Calculated properties

| Formula | Symmetry | Case | observed | Functional | Result |
|---|---|---|---|---|---|
| Cr4ThC4 | No. 87 | - | - | r2SCAN | density 7.81 g/cm³; energy above competing phases -17 meV/atom; cohesive energy 5.74 eV/atom; states at Fermi level 0.37 per eV per atom |
| W3PoTe12O48 | No. 1 | - | - | r2SCANh | computed band gap with spin-orbit coupling 2.72 eV; density 6.78 g/cm³; energy above competing phases 36 meV/atom |
| Zr4Ti5N10 | C2/m | no spin | - | r2SCAN | density 5.90 g/cm³; cohesive energy 6.79 eV/atom; states at Fermi level 0.337 per eV per atom |
| ZrCl3 | C2/m | - | ZrCl3 (phase not stated): density 3 g/cm³ (291 K) | r2SCAN+rVV10 | density 3.23 g/cm³; energy above competing phases 4 meV/atom; cohesive energy 4.59 eV/atom |
| Sn3Ag2PtNa3(010) | No. 62 | - | - | r2SCAN | work function 3.70 eV |
| HfGe3O8 | No. 164 | - | - | PBEsol | binding energy of a hydrogen-like donor 22.4 meV; orbital radius of a hydrogen-like donor 19.6 Å; static permittivity that screens a point charge 16.3 |
| Ga2Be6Cd27S35 | No. 1 | - | - | r2SCANh | volume 22.8 Å³ per atom |
| Sn6PtRu2(01-11) | No. 164 | - | - | r2SCAN | work function 4.44 eV |
| ordered Ge0.75Si0.25O2 | No. 113 | - | - | r2SCAN | computed band gap 3.18 eV |
| TlTaF8 | P-1 | - | - | r2SCAN | bulk modulus 11 GPa |
| ordered CaHf0.5Ti0.5O3 | No. 14 | - | - | r2SCAN | bulk modulus 180 GPa |
| TlIn2Ga2O10As | No. 148 | - | - | r2SCAN+rVV10 | volume 11.8 Å³ per atom |
| Na2SiS3 | No. 36 | - | - | r2SCAN | net moment 0.00 μB per atom |
| Mg3RuW4O16 | P-1 | - | - | r2SCAN+U | volume 11.0 Å³ per atom |
| GaPd4Ni2Si5 | No. 31 | - | - | r2SCAN | bulk modulus 164 GPa |
| γ′-V2O5 | - | - | - | r2SCAN | mean surface energy of the equilibrium shape 0.35 J/m²; share of the equilibrium shape on its main form of face 37 %; flatness of the equilibrium shape 1.25; elongation of the equilibrium shape 1.52; sphericity of the equilibrium shape 0.86; formation energy of a 5 nm particle -2.417 eV per atom |
| Ba7S3F8 | No. 166 | - | - | r2SCAN+rVV10 | density 4.69 g/cm³; energy above competing phases 14 meV/atom; cohesive energy 5.37 eV/atom |
| Sn6Cu9Sb2 | No. 164 | - | - | r2SCAN+rVV10 | net moment 0.00 μB per atom |
| CuHf3N3Se2 | R-3m | - | - | HSE06 | computed band gap 0.84 eV |
| TaB | Cmcm | (150) surface | TaB (Cmcm): work function 2.9 eV | r2SCAN | work function 4.62 eV |
| YAl3C3 | P63mc | - | - | r2SCAN | density 3.89 g/cm³; cohesive energy 5.76 eV/atom |
| FeBaO4 | No. 62 | - | - | HSE06 | computed band gap 3.41 eV |
| Be2PN3(100) | No. 36 | - | - | r2SCAN | ionization potential 6.45 eV |
| Fe12CN2 | No. 15 | - | - | r2SCAN | largest atomic moment 2.68 μB; magnetisation 2.22 T; size of the spin polarisation at Fermi level 35 %; lead of parallel spins over the best other order 83 meV per magnetic atom |